Simulation summary

CH2F2 adsorbed on Ru(0001), with a full layer of H in fcc hollows, coverage 0.99 per nm², intact by r2SCAN+rVV10 -> net Bader charge on the adsorbate -0.03 e, work function change on adsorption -0.30 eV
C₂H₆ on the fully Si–H terminated Si(111) surface, non-dissociative adsorption, θ = 0.87 nm⁻² by r2SCAN+rVV10 -> net Bader charge on the adsorbate -0.01 e, vacuum level shift on adsorption -0.03 eV
Ir(211) with adsorbed Ir(CO)₃ by rev-vdW-DF2 -> net Bader charge on the adsorbate -0.23 e, work function change on adsorption (one adsorbate per 1.09 nm²) 0.56 eV, highest harmonic wavenumber of the adsorbate 2008 cm-1
Ti(N(CH3)2)2(NH3)Cp adsorbed on N/Ti-terminated TiN(100) by rev-vdW-DF2 -> net Bader charge on the adsorbate -0.16 e, work function change on adsorption (one adsorbate per 1.34 nm²) -0.51 eV, highest harmonic wavenumber of the adsorbate 3451 cm-1
incoming H atom adsorbed on Rh(111) with 4.0 NH per nm² already on the surface, cell cross-section 1.01 nm^2 by rev-vdW-DF2 -> net Bader charge on the adsorbate -0.14 e, work function change on adsorption -0.02 eV, highest harmonic wavenumber of the adsorbate 1159 cm-1
Ru(acac)3 on the hydroxylated α-Al₂O₃(0001) surface with 15.3 bridging OH per square nanometre, non-dissociative adsorption, θ = 0.73 nm⁻² by r2SCAN+rVV10 -> net Bader charge on the adsorbate 0.01 e, vacuum level shift on adsorption -0.41 eV, magnitude of the adsorbate's Hirshfeld spin moment 0.99 μB
Ni(111) with adsorbed CH₃NH by rev-vdW-DF2 -> net Bader charge on the adsorbate -0.29 e, work function change on adsorption (one adsorbate per 0.85 nm²) -0.71 eV, highest harmonic wavenumber of the adsorbate 3295 cm-1
SiICH₃ adsorbed on the Si-terminated Mo₅Si₃(110) surface by rev-vdW-DF2 -> net Bader charge on the adsorbate -0.15 e, work function change on adsorption (one adsorbate per 1.01 nm²) 0.12 eV, highest harmonic wavenumber of the adsorbate 3017 cm-1
ScCl₂ surface species on ScSi(010) with Sc and Si in the topmost layer (axis lengths c < a < b) by rev-vdW-DF2 -> net Bader charge on the adsorbate -0.42 e, work function change on adsorption (one adsorbate per 1.16 nm²) 0.54 eV, highest harmonic wavenumber of the adsorbate 335 cm-1
SiMe4 adsorbed on bare W(110), non-dissociative adsorption, θ = 0.88 nm⁻² by r2SCAN+rVV10 -> net Bader charge on the adsorbate -0.05 e, work function change on adsorption -0.84 eV
Cu(111) with adsorbed PH₂ by rev-vdW-DF2 -> net Bader charge on the adsorbate -0.14 e, work function change on adsorption (one adsorbate per 0.9 nm²) -0.31 eV, highest harmonic wavenumber of the adsorbate 2324 cm-1
atomic H adsorbed on bare CoSi2(111), ending in a Si-Co-Si trilayer, 0.91 adsorbates per nm² by r2SCAN+rVV10 -> net Bader charge on the adsorbate -0.45 e, work function change on adsorption -0.07 eV, magnitude of the adsorbate's Hirshfeld spin moment 0.00 μB
NF₃ on an a-SiO₂ surface with an OH density of 4.1 nm⁻², non-dissociative adsorption, θ = 0.69 nm⁻² by r2SCAN+rVV10 (remark: one small patch, and a learned potential made the glass; the surface is metastable, as it has a lower form; at best metastable, as a reacted form is lower in r2SCAN+rVV10) -> net Bader charge on the adsorbate -0.02 e, vacuum level shift on adsorption -0.02 eV
trimethylsilyl chloride adsorbed on the bare (110) surface of InP, non-dissociative adsorption, θ = 0.68 nm⁻² by r2SCAN+rVV10 -> net Bader charge on the adsorbate 0.02 e, vacuum level shift on adsorption -0.76 eV
cyclo[CH(SiH2)CHCHCHCH] adsorbed on Si-terminated C54-TiSi2(111) by rev-vdW-DF2 -> net Bader charge on the adsorbate -0.10 e, work function change on adsorption (one adsorbate per 1.36 nm²) -0.37 eV, highest harmonic wavenumber of the adsorbate 3134 cm-1
cyclo[CCCHCHCH] adsorbed on Si-terminated ZrSi2(021) (axes c < a < b) by rev-vdW-DF2 -> net Bader charge on the adsorbate -1.81 e, work function change on adsorption (one adsorbate per 0.92 nm²) -0.37 eV, highest harmonic wavenumber of the adsorbate 3127 cm-1
CH₃C(CH₂)CH₂ on N-terminated ε-TaN(101̄1) by rev-vdW-DF2 -> net Bader charge on the adsorbate -1.06 e, work function change on adsorption (one adsorbate per 1.12 nm²) -0.28 eV, highest harmonic wavenumber of the adsorbate 3031 cm-1
Al(CH3CH(CH2)CH3)3I adsorbed on Al-terminated θ-CuAl2(001) by rev-vdW-DF2 -> net Bader charge on the adsorbate -0.88 e, work function change on adsorption (one adsorbate per 1.83 nm²) 0.25 eV, highest harmonic wavenumber of the adsorbate 3000 cm-1
1,2,4-triazole adsorbed on bare Mo(110), non-dissociative adsorption, θ = 0.89 nm⁻² by r2SCAN+rVV10 -> net Bader charge on the adsorbate -1.12 e, work function change on adsorption -0.61 eV
SiH2(NHtBu)2 adsorbed on amorphous InGaZnO4 with 6.9 OH per nm², coverage 0.43 per nm², intact by r2SCAN+rVV10 (remark: one small patch, and a learned potential made the glass; the surface is metastable, as it has a lower form; a bond of the surface opens) -> net Bader charge on the adsorbate 0.26 e, vacuum level shift on adsorption -0.09 eV
adsorbed HCl on tetragonal MoSi₂(112) (Si termination, Si precoverage 4.8 nm⁻²), cell cross-section 1.24 nm^2 by rev-vdW-DF2 -> net Bader charge on the adsorbate -0.08 e, work function change on adsorption 0.13 eV, highest harmonic wavenumber of the adsorbate 2442 cm-1
Ti(NMe2)4 adsorbed on bare MgO(100), non-dissociative adsorption, θ = 0.71 nm⁻² by r2SCAN+rVV10 -> net Bader charge on the adsorbate -0.23 e, vacuum level shift on adsorption -0.20 eV
CH₂NCH₂CH₂N on Al/Ni-terminated NiAl(110) by rev-vdW-DF2 -> net Bader charge on the adsorbate -2.54 e, work function change on adsorption (one adsorbate per 0.94 nm²) -0.67 eV, highest harmonic wavenumber of the adsorbate 2952 cm-1
CF3COOH adsorbed on amorphous Si3N4 with 4.3 NH2 and 4.3 NH per nm², coverage 0.86 per nm², intact by r2SCAN+rVV10 (remark: one small patch, and a learned potential made the glass; the surface is metastable, as it has a lower form; at best metastable, as a reacted form is lower in r2SCAN+rVV10) -> net Bader charge on the adsorbate -0.13 e, vacuum level shift on adsorption 0.77 eV
SiH2 adsorbed on Si-terminated NiSi2(111) by rev-vdW-DF2 -> net Bader charge on the adsorbate 0.16 e, work function change on adsorption (one adsorbate per 1.15 nm²) -0.06 eV, highest harmonic wavenumber of the adsorbate 2151 cm-1
H2O adsorbed on AlN(10-10), with one NH2 on each top Al and one H on each top N, coverage 1.08 per nm², intact by r2SCAN+rVV10 -> net Bader charge on the adsorbate -0.07 e, vacuum level shift on adsorption 0.43 eV
Ru(EtCp)2 adsorbed on Si0.5Ge0.5(100)-(2×1), with one Cl on each dimer atom, non-dissociative adsorption, θ = 0.82 nm⁻² by r2SCAN+rVV10 (remark: the gap nearly closes, so it's sensitive to the cell and method; one random arrangement of the alloy) -> net Bader charge on the adsorbate 0.06 e, vacuum level shift on adsorption -0.26 eV
ClF3 adsorbed on fluorinated monoclinic ZrO2(-111), with 18.0 F per nm², coverage 0.75 per nm², intact by r2SCAN+rVV10 (remark: partly dissociated, with a bond stretched by over 18%; the surface is metastable, as it has a lower form; a bond of the surface opens) -> net Bader charge on the adsorbate 0.01 e, vacuum level shift on adsorption -0.57 eV
adsorbed HfCl₄ on bare Ag(111), non-dissociative adsorption, θ = 0.87 nm⁻² by r2SCAN+rVV10 -> net Bader charge on the adsorbate -0.25 e, work function change on adsorption 0.59 eV
AlH3(N(CH3)3) adsorbed on Al/Sc-terminated Al3Sc(111) precovered with 6.9 Cl per nm², 1.16 nm² cell by rev-vdW-DF2 (remark: an adsorbed state may be short-lived; it may split as it lands) -> net Bader charge on the adsorbate -0.17 e, work function change on adsorption -1.28 eV, highest harmonic wavenumber of the adsorbate 3066 cm-1
GeCl₄/anatase-TiO₂(101), clean surface, non-dissociative adsorption, θ = 0.86 nm⁻² by r2SCAN+rVV10 (remark: at best metastable, as a reacted form is lower in r2SCAN+rVV10) -> net Bader charge on the adsorbate 0.04 e, vacuum level shift on adsorption -0.39 eV
adsorbed HCl on bare Ta(110), non-dissociative adsorption, θ = 0.81 nm⁻² by r2SCAN+rVV10 (remark: at best metastable, as a reacted form is lower in r2SCAN+rVV10) -> net Bader charge on the adsorbate -0.03 e, work function change on adsorption -0.48 eV